When Sc3Zr4N8 (space group C2/m) is calculated with r2SCAN, the net magnetization is 0.00 μB per atom.

We ran r2SCAN+rVV10 on TlAc₃O₃ (space group C2/m, monoclinic) and found that its net magnetization is 0.00 μB per atom.

We ran r2SCAN+rVV10 on CuCd₂GaTe₄ (space group I4̄2m, tetragonal) and found that its net magnetization is 0.00 μB per atom.

When PrPa₂O₆ (space group P3̄m1, trigonal) is calculated with r2SCAN (remark: 4f moments left out), the net magnetization is 0.00 μB per atom.

We ran r2SCAN-L on Ni₁₂Ir₄Ge₁₀BAs₅ (space group P1, triclinic) and found that its net magnetization is 0.00 μB per atom.

We ran r2SCAN on BaMn₃Co₈Si₃P₂ (space group P4/mmm, tetragonal) and found that its net magnetization is 0.00 μB per atom.

When double perovskite Ba2NiMoO6 (space group Fm-3m) is calculated with r2SCAN+U, the net magnetization is 0.00 μB per atom.

We ran r2SCAN+rVV10 on RhSeCl (space group R3m, rhombohedral) and found that its net magnetization is 0.00 μB per atom.

We ran r2SCAN on Y₇Cu₁₆Sc₈GaTe₃₂ (space group Cm, monoclinic) and found that its net magnetization is 0.00 μB per atom.

When BiRh2Te3 (space group P21/m) is calculated with r2SCAN, the net magnetization is 0.00 μB per atom.

When Nb₂V₂N₅ (space group I4₁/a, tetragonal) is calculated with r2SCAN, the net magnetization is 0.00 μB per atom.

When Lu₄Zr₃O₁₂ (space group P1̄, triclinic) is calculated with r2SCAN+rVV10, the net magnetization is 0.00 μB per atom.

We ran r2SCAN on WRh₂Zn (space group Fm3̄m, cubic) (remark: the magnetic order is undecided) and found that its net magnetization is 0.25 μB per atom.

When Mg₂Hf₅B₈ (space group P3̄m1, trigonal) is calculated with r2SCAN, the net magnetization is 0.00 μB per atom.

We ran r2SCAN on Hf3Zr3Mo4N6S8Br3F3 (space group P3) and found that its net magnetization is 0.00 μB per atom.

We ran r2SCAN on ZnGe₂S₃ (space group Amm2, orthorhombic) and found that its net magnetization is 0.00 μB per atom.

We ran r2SCAN on La₃CuSiTe₇ (space group P6₃, hexagonal) and found that its net magnetization is 0.00 μB per atom.

When Ta4AsS (space group P4mm) is calculated with r2SCAN, the net magnetization is 0.00 μB per atom.

When ScRhV2O8 (space group Pnnm) is calculated with r2SCAN+U, the net magnetization is 0.00 μB per atom.

We ran r2SCAN on Mn4AlSi3N8 (space group P-4) and found that its net magnetization is 0.04 μB per atom.

When Rb₃NbTeS₃ (space group Pnma, orthorhombic) is calculated with r2SCAN+rVV10, the net magnetization is 0.00 μB per atom.

We ran HSEsol on Sn₁₄Te₁₃S (space group R3, rhombohedral) and found that its net magnetization is 0.00 μB per atom.

We ran r2SCAN on ordered OsGe₀.₂₅Si₁.₇₅ (space group Cc, monoclinic) and found that its net magnetization is 0.00 μB per atom.

We ran HSE06 on MgBeGaF₇ (space group P2₁3, cubic) and found that its net magnetization is 0.00 μB per atom.

We ran r2SCAN on YNi₆Pt₂₄Pb (space group P4/mmm, tetragonal) (remark: the magnetic order is undecided) and found that its net magnetization is 0.35 μB per atom.

We ran r2SCAN on MgZn₃As₃ (space group Imm2, orthorhombic) and found that its net magnetization is 0.00 μB per atom.

We ran r2SCAN on BaPbF₆ (space group R3̄m, rhombohedral) and found that its net magnetization is 0.00 μB per atom.

We ran PBEsol on NaSc₅Ir₄Au₂ (space group P4/mmm, tetragonal) and found that its net magnetization is 0.00 μB per atom.

We ran r2SCAN on Ti6N7 (space group P-3m1) and found that its net magnetization is 0.00 μB per atom.

When Li₄Bi₃SbSe₈ (space group R3̄m, rhombohedral) is calculated with r2SCAN, the net magnetization is 0.00 μB per atom.

When YGa₃ (space group Pm3̄m, cubic) is calculated with r2SCAN, the net magnetization is 0.00 μB per atom.

We ran r2SCAN on CsSc₉Ir₈Pt₄Al₅Te₂ (space group P3m1, trigonal) (remark: the magnetic order is undecided) and found that its net magnetization is 0.03 μB per atom.